Calculated properties

| Crystal | Space group | Case | Theory | Result | experimental value |
|---|---|---|---|---|---|
| hexagonal tungsten disilicide | #180 | - | DFT-r2SCAN | calculated density 9.96 g/cm^3; formation energy with respect to competing phases 72 meV atom⁻¹; energy of cohesion 6.01 eV per atom | density 10.12 g/cm³ (CrSi2 type (C40), X-ray density) |
| F6MnV | #14 | - | DFT-r2SCAN | calculated density 3.55 g/cm^3; formation energy with respect to competing phases 7 meV atom⁻¹; energy of cohesion 4.72 eV per atom; density of states at the Fermi energy 0.32 per eV per atom | - |
| Br2HLa | #194 | - | r2SCAN+rVV10 | calculated density 4.90 g/cm^3; formation energy with respect to competing phases -43 meV atom⁻¹ | - |
| Co2Ge2Tb | #139 | - | DFT-PBE | calculated density 8.80 g/cm^3; formation energy with respect to competing phases -88 meV atom⁻¹; density of states at the Fermi energy 0.62 per eV per atom | - |
| CoPS (cobalt phosphosulfide) | #198 | - | DFT-r2SCAN | calculated density 5.13 g/cm^3; formation energy with respect to competing phases 16 meV atom⁻¹; energy of cohesion 4.28 eV per atom | CoPS (pyrite-type derivative, tetragonal): density 5.08 g/cm³ (298 K, X-ray density) |
| LiO3Pt2 | #12 | spin polarisation off | DFT-r2SCAN | calculated density 9.34 g/cm^3; energy of cohesion 4.41 eV per atom | - |
| CsI6RbZr | #118 | - | r2SCAN+rVV10 | calculated density 4.62 g/cm^3; energy of cohesion 3.25 eV per atom | - |
| AuBaFTe | #129 | - | r2SCAN+rVV10 | calculated density 8.37 g/cm^3; energy of cohesion 4.45 eV per atom | - |
| AlKNi2O6 | #162 | - | r2SCAN+rVV10 | calculated density 3.63 g/cm^3; formation energy with respect to competing phases 19 meV atom⁻¹; energy of cohesion 4.93 eV per atom | - |
| Rb2HgO2 | I4/mmm | - | r2SCAN+rVV10 | calculated density 5.67 g/cm^3; formation energy with respect to competing phases -237 meV atom⁻¹; energy of cohesion 2.81 eV per atom | - |
| K2Ni3S4 | #70 | - | DFT-PBE | calculated density 3.25 g/cm^3; formation energy with respect to competing phases -74 meV atom⁻¹; energy of cohesion 3.88 eV per atom | - |
| OsTb3 | #86 | spin polarisation off | DFT-r2SCAN | calculated density 10.59 g/cm^3; density of states at the Fermi energy 1.106 per eV per atom | - |